Computed values

Calculations on Re diffusion by exchange with a vacancy in Hf in P6<sub>3</sub>/mmc, #194 (substitutional on the Hf site, paired with V_Hf) with PBEsol on r²SCAN geometries (remark: the same calculation in r2SCAN missed its lab check on differences between solutes) yield an E<sub>a</sub> for diffusion, equilibrium c<sub>v</sub> of 3.11 eV and a diffusion activation energy at constant vacancy concentration of 0.76 eV.

With RPBE on r²SCAN geometries, we obtain for Na migration by the vacancy mechanism in OsAl in Pm-3m (on Al's site, paired with a vacancy of Al, rich limits set by the pure elements or spontaneous vacancies, ignoring other compounds) (remark: the same calculation in r2SCAN missed its lab check; a lower, disordered structure isn't counted; diffusion in real samples may be far faster) a diffusion activation energy at the equilibrium vacancy concentration under Os-rich conditions of 4.65 eV and a diffusion activation energy at the equilibrium vacancy concentration under Al-rich conditions of 5.38 eV.